crystal & case & theory & remark & result \\
\hline
hydroxylated m-HfO2(-111) with 2.3 terminal OH and 2.3 μ-OH per nm² & etch step *Hf + *OH + HF(g) + H2O(g) → *Hf-F + H2O(g) + H2O(g) (HF turning OH into H2O, with H2O as the proton's relay), lateral cell area of 1.31 nm² & r2SCAN+rVV10 & not checked against measurements & co-adsorption energy of both molecules before reaction (negative if bound) -2.23 eV; reaction energy (from the separated reactants to the separated products) -0.21 eV; reaction energy (from the separated reactants to the separated products, at the best site found) -0.56 eV; reaction energy (from the separated reactants to the adsorbed products, before desorption) -2.77 eV \\
RhF2* + H* → RhF* + HF* step on the (111) surface of Rh & - & harmonic transition-state theory on RPBE//rev-vdW-DF2 & the saddle is only one stage's, and another may be higher; DFT didn't follow the whole path & log10 of the forward rate constant in s⁻¹ (200 °C, per site at unit coverages) 5.3; log10 of the forward rate constant in s⁻¹ (300 °C, per site at unit coverages) 6.8; log10 of the forward rate constant in s⁻¹ (400 °C, per site at unit coverages) 7.8; log10 of the backward rate constant in s⁻¹ (300 °C, per site at unit coverages) 4.1 \\
decomposition of surface-bound HCOOH to surface-bound HCOO and H on Mo(110) with 2.7 coadsorbed CH2CHCH2 per nm² & simulation cell of 1.12 nm² in the surface plane & rev-vdW-DF2 & the barrier may be too high, as the path starts above the reactants' lowest state & O-H distance in the transition state (breaking bond) 1.21 Å; magnitude of the transition state's imaginary frequency (rigid slab) 983 cm-1; net Bader charge on the adsorbate in the transition state -0.44 e; zero-point correction to the forward barrier -0.15 eV \\
Cl on O's site in amorphous InGaZnO4 of low density (5.24 g/cm³) & mean over sites & DFT-r2SCAN & a learned potential made the glass; not checked against measurements; some of its traps are shallow in r2SCAN, and may ionise in a larger cell & transition level below conduction band (+1/-1) -0.65 eV \\